TASK gives a germanium monovacancy near the interface of GeO2 with the (001) face of germanium (Δz = 3.5 Å into Ge from interface 1, site with coordination 4 (all Ge)) (remark: one site in one model; a nearby site is lower; a lower state of another sort isn't counted; not converged with the cell's size; the same calculation in HSE06 missed its lab check) a transition level above valence band of Ge (-1/-2) of 0.24 eV.